Calculated properties

diamond cubic Si (Fd-3m), Tl on Si's site | r2SCAN with HSE06 band edges (remark: spin-orbit coupling matters here, and is left out; this method missed its lab check) | transition level above valence band (0/-1) 0.29 eV | transition level below conduction band (0/-1) 0.85 eV; vs measured: Si (Fd-3m): defect level above the valence band = 0.23 eV (for Tl, acceptor, thermal ionization energy), defect level above the valence band = 0.246 eV (for Tl, acceptor, optical ionization)
β-N4Si3, point defect N_Si, total magnetic moment 0 μB for q = +1 and 1 μB for q = 0 | HISS (remark: this method missed its lab check) | transition level above valence band (+1/0) 1.55 eV | transition level below conduction band (+1/0) 5.07 eV
monoclinic HfO2, point defect Au_Hf, total magnetic moment 0 μB for q = -1 and 1 μB for q = -2 | DD-r2SCAN | transition level above valence band (-1/-2) 3.73 eV | transition level below conduction band (-1/-2) 2.85 eV
4H-CSi, point defect Ir_Si, at the h site of Si, total magnetic moment 2 μ_B for q = -1 and 3 μ_B for q = -2 | DFT-r2SCAN (remark: this method missed its lab check) | transition level above valence band (-1/-2) 2.44 eV | transition level below conduction band (-1/-2) 0.17 eV
wurtzite GaN (No. 186), point defect Ru_Ga, total magnetic moment 1 μB for q = +2 and 0 μB for q = +1 | DD-r2SCAN | transition level above valence band (+2/+1) 0.71 eV | transition level below conduction band (+2/+1) 2.98 eV
GaInO4Zn (No. 10), point defect Rh_Ga, cation-ordered structure, total magnetic moment 0 μB for q = +2 and 1 μB for q = +1 | DFT-HSE06 | transition level above valence band (+2/+1) 0.61 eV | transition level below conduction band (+2/+1) 2.41 eV
3R-MoS2 (No. 160), point defect P_Mo | DFT-HSE06 (remark: this method missed its lab check) | transition level above valence band (0/-1) 0.21 eV | transition level below conduction band (0/-1) 1.13 eV
alpha-quartz SiO2 (P3221), Li on Si's site | DFT-HSE06 (remark: the host's gap may be too narrow) | transition level above valence band (-2/-3) 4.60 eV | transition level below conduction band (-2/-3) 3.21 eV